diffusion of the pair of substitutional W and a vacancy on Al sites in bulk CsCl-type IrAl | r²SCAN (remark: not checked against measurements) | migration barrier Em: 4.05 eV